Calculated properties

* ZnGeO2 (P4mm): DFT (LDA) electron effective mass m* 0.94 m_0
* TiSi$_2$O$_6$ (C2), under uniaxial strain of +2% in the [010] direction, other dimensions fixed: LAK (remark: doubtful) electron effective mass m* 6.55 m_0
* aurous bromide, 2D sheet: PW91 electron effective mass m* 1.66 m_0
* GeSiN$_2$O (P2$_1$): DFT-PBEsol electron effective mass m* 0.42 m_0
* BaMgS2 (R-3m): revPBE electron effective mass m* 0.46 m_0
* Sn$_2$GeSi$_3$N$_8$ (Pm), -2.4% [001] uniaxial strain: DFT (r2SCAN) electron effective mass m* 0.35 m_0
* Pb$_2$SnTiO$_6$ (Pmm2): LAK electron effective mass m* 0.80 m_0
* Mg2CdZn3Se6 (P3m1), -0.5% biaxial strain in the (11-20) plane: WC electron effective mass m* 0.12 m_0
* AuSO$_3$ (P2$_1$/m): PBEsol+U+D3 electron effective mass m* 0.51 m_0
* PbCdSSe (R3m): revTPSS electron effective mass m* 0.22 m_0
* MgZnO$_2$ (R$\bar{3}$m): DFT (r2SCAN) electron effective mass m* 0.31 m_0
* K$_4$AlTaCl$_{12}$ (R$\bar{3}$m): DFT-PBEsol (remark: doubtful) electron effective mass m* 1.58 m_0